Simulation summary

4H-silicon carbide in P6₃mc, (Al_Si–Al_Si) defect complex, 4H polytype, charge 0, spin 1, on the quasi-cubic site of Si and the quasi-cubic site of Si, about Cs symmetry, nucleus: Si with 4 C at 1.86 to 1.90 Å, 3.75 Å from the atom with the most spin by DD-PBE0 on HSE06 geometries (remark: the ground state is unsure; probably depends on the cell's size; the isotropic part lacks core polarization) → isotropic ²⁹Si hyperfine coupling a 8.14 MHz, axial ²⁹Si hyperfine coupling b (A∥ = a + 2b) -0.34 MHz
diamond cubic silicon in Fd3̄m, (Au_Si–Crᵢ) defect complex, charge -1, spin 2, about Cs symmetry, nucleus: Si with 4 Si at 2.32 to 2.44 Å and 1 Cr at 2.49 Å, 2.49 Å from the atom with the most spin, mean of 2 alike by HSE (remark: sensitive to the k-mesh; the isotropic part lacks core polarization) → isotropic ²⁹Si hyperfine coupling a 9.15 MHz, axial ²⁹Si hyperfine coupling b (A∥ = a + 2b) 1.14 MHz